compound; symmetry; case; theory; computed bandgap energy [eV]; experiment
Tl7ReP8O16F16; C2/m; -; DFT-HSE06; 2.51; -
Co3RhIr2; P-62m; -; DFT-r2SCAN; 0.00; -
antiperovskite Co3AlC; -; -; DFT-r2SCAN; 0.00; -
beta-Ga2O3; C2/m; -; DD-r2SCANH with spin-orbit coupling; 5.50; band gap 4.8 eV (β, 298 K)
Ba2Fe2O5; Cccm; -; r2SCAN+U; 2.24; -
ilmenite CdSnO3; -; start: r²SCAN; GW (G₀W₀@r2SCAN); 3.13; band gap 3.07 eV (ilmenite)
Bi2SnS4; R-3m; -; HSE06 with spin-orbit coupling; 0.62; Bi2SnS4 (hexagonal): band gap 0.54 eV
Tl(SO4)F; C2/c; -; r2SCAN+rVV10; 2.48; -
Zn2O(CN2); P-4m2; -; DFT-HSE06; 3.59; -
Be4Nb4N7; P63/m; -; DFT-HSE06; 0.68; -
Nb3W2SiB2; Fmm2; -; DFT-r2SCAN; 0.00; -
Ba3BiO5; C2/m; -; r2SCAN+rVV10; 0.38; -
AlTiTeSe2Cl; P-3m1; -; r2SCAN+D4; 0.00; -
NaBeN; Cmce; -; DFT-HSE06; 2.39; -
AgSO4; Pnma; -; DFT-HSE06; 1.77; -
Cs6Pd3C4; R-3; -; DFT-r2SCAN; 1.12; -